Q: What does HSE12 give for the (100) RbCa2Cl5 surface (space group Immm) (4.2 Å film)?
A: The valence band maximum below the vacuum level is 7.84 eV.

Q: What does sX-LDA give for the (11-20) surface of FrLuS2 (space group R-3m) (7.9 Å film)?
A: The valence band maximum below the vacuum level is 4.66 eV.

Task: estimate the DFT (r2SCAN) result for the (010) ordered Hg0.6Zn0.4Se0.4Te0.6 surface (space group Cm) (8.7 Å film).
Answer: valence band maximum below the vacuum level 5.37 eV

Q: What does DFT (PBEsol) give for the (010) Cs2SrZn2Se4 surface (space group C2/m) (6.3 Å film)?
A: The valence band maximum below the vacuum level is 3.47 eV.

Task: estimate the HISS result for the (010) BaLaNO surface (space group Pca2_1) (8.6 Å film).
Answer: valence band maximum below the vacuum level 2.26 eV

Task: estimate the hybrid DFT (HSE06) result for the (11-20) surface of CdInPS (space group R3m) (4.1 Å film).
Answer: valence band maximum below the vacuum level 6.21 eV

Q: What does PBEsol+D3 give for the (010) ordered InAs0.4Sb0.6 surface (space group Imm2) (11.2 Å film)?
A: The valence band maximum below the vacuum level is 4.62 eV.

Task: estimate the hybrid DFT (HSE06) result for the (100) Ga2BAs2Sb surface (space group Imm2) (7.8 Å film).
Answer: valence band maximum below the vacuum level 5.44 eV

Q: What does HISS+SOC give for the (001) CsBeF3 surface (space group P2_12_12_1) (12.9 Å film)?
A: The valence band maximum below the vacuum level is 9.55 eV.

Q: What does TASK give for a neutral Cl monovacancy in a sheet of CaPb2O2Cl2 (35-atom cell) (remark: doubtful)?
A: The valence band maximum below the vacuum level is 3.61 eV.

Task: estimate the hybrid DFT (HSE06) result for the (110) Ni2Ge3O8 surface (space group C2/m) (4.9 Å film).
Answer: valence band maximum below the vacuum level 7.64 eV

Task: estimate the optB88-vdW result for a (110) surface slab of PbO2 (about 9 Å thick, with S for the outermost O).
Answer: valence band maximum below the vacuum level 6.78 eV